DFT results

K4Se5S [Cm] by r2SCAN+D3(BJ) -> cell volume per atom 29.5 Å3/atom